Computed values

We ran AIREBO (force field) on 4H diamond (C) [P6$_{3}$/mmc, no. 194] and found that its total energy with respect to the diamond structure is 77.85 meV atom⁻¹. When BC8 Si is calculated with LDA (remark: doubtful: it includes the strain energy of another functional's geometry), the total energy with respect to the diamond structure is 121.9 meV atom⁻¹. When Sn [Ia-3] is calculated with PET-OMat-S (machine-learned potential), the total energy with respect to the diamond structure is 61.71 meV atom⁻¹.